Simulation summary

| formula | symmetry | case | functional | remark | result |
|---|---|---|---|---|---|
| AuCu5Sn6(11-20) surface | R-3, #148 | 7.2 Å film | DFT (r2SCAN) | - | γ_surf 0.85 J/m² |
| Ba2Mg3AlGe4 | P-4m2 | As substituting for Ge (site 1 of 3), 25% As | r2SCAN+D3(BJ)-ATM+SOC | - | density of electronic states g(E) within roughly 0.4 eV on either side of the Fermi level 0.204 states/eV per atom |
| Pb2SnSSe2 | Imm2, #44 | - | hybrid DFT (HSE06) | - | calculated minimum direct band gap 0.326 eV |
| Mg2Pt5Sb | Pbam, #55 | neutral Mg antisite on the Sb site, 32-atom cell | MS-B86bl | - | density of electronic states g(E) within roughly 0.4 eV on either side of the Fermi level 0.273 states/eV per atom |
| Hf3Zr3ZnBi2 | P31m | neutral Hf-on-Bi antisite, 27-atom cell, from the pure elements | OFR2 | doubtful: it includes the strain energy of another functional's geometry | defect formation enthalpy ΔHf 2.57 eV |
| zincblende beryllium polonide | - | - | revTPSS | - | V/N 25.1 Å3/atom |
| BaScAuSe3(010) surface | P2_1/m, #11 | 8.1 Å film | TASK | - | calculated minimum direct band gap 2.461 eV |
| VMoN2 | P-6m2, #187 | - | DFT (PBEsol) | - | ΔHf -0.96 eV/atom |